PET-OMAD-S (machine-learned potential) gives B2NP (P-4m2) a mean atomic volume of 9 Å³ per atom. DFT-PBEsol gives WVN2 (P-6m2) a mean atomic volume of 9 Å³ per atom.